Calculated properties

Compound	Case	Functional	Remark	ΔE_B(O 1s, initial state) with respect to the pristine-film O average [eV]	Defect-induced initial-state shift in the O 1s binding energy of the same atom [eV]
a-InGaZnO4 (cooling rate 3 K/ps)	O atom (bonded to 1 In, 2 Ga and 1 Zn; 3.17 Å from the defect) at interstitial H (charge -1; as H on metal; nearest metals Zn at 1.7 Å, Ga at 1.8 Å, Ga at 3.0 Å, Zn at 3.3 Å and Ga at 3.3 Å)	r2SCAN meta-GGA	not checked against measurements; a learned potential made the glass; usually not the lowest form at this charge; includes a lasting rearrangement of the glass; without the cell's charged background, about 0.2 eV higher per unit of positive charge; with the core hole its sign may differ	-0.02	-0.13